Computed values

Task: estimate the DFT-r2SCAN result for amorphous Ge0.7Sm0.3O1.85 on GaN (remark: a learned potential made the glass).
Answer: density of the insulating layer 4.871 g/cc and ε<sub>∞</sub> of the gate dielectric 3.056

Q: What does DFT-r2SCAN give for a film of Sr<sub>3</sub>Pt on amorphous alumina (remark: a learned potential made the glass; this method failed a lab check: effective work function on HfO₂)?
A: The Φ<sub>m</sub>,eff is 3.150 eV.

Task: estimate the r2SCAN+rVV10 result for fcc platinum(100) with an orthorhombic strontium zirconate (010) overlayer (remark: an idealized interface; this method failed its lab check).
Answer: frozen-ion A/C of the interface -2.4 m²/F and ΔEOT (frozen ions) -0.8 Å

Task: estimate the r2SCAN+rVV10 with HSE06 band edges result for Pbca HfO2(010) on Pcca BiGaO3(001).
Answer: valence-band edge of HfO<sub>2</sub> above that of BiGaO<sub>3</sub> -2.16 eV and conduction-band edge of HfO<sub>2</sub> above that of BiGaO<sub>3</sub> 0.91 eV